Within r²SCAN, Ta at the Σ13 symmetric tilt grain boundary of bcc Mo with boundary plane (431) and tilt axis [-111] (1.01 nm² per solute atom) (remark: this method missed its lab check) is found to have an E_seg at the most favorable segregation site, relative to a substitutional site in bulk Mo (negative if bound) of -0.21 eV.